[r2SCAN on r2SCAN+rVV10 geometries] unsupported (110) thin film of polar orthorhombic HfO2 (space group Pmn21) with a thickness of 5 metal-atom layers, indexed with a = 3.4 Å, b = 5.1 Å, c = 3.8 Å, clean slab biaxially strained by -1.5% (remark: not checked against measurements): surface energy (mean of both faces, relative to the equally strained crystal) = 1.31 J/m2, energy relative to the bulk monoclinic (P21/c) phase without strain = 516.6 meV per cation, energy of the equally strained crystal that it was cut from relative to the bulk monoclinic (P21/c) phase without strain = 145.9 meV per cation, magnitude of the difference between its faces' vacuum levels = 0.00 eV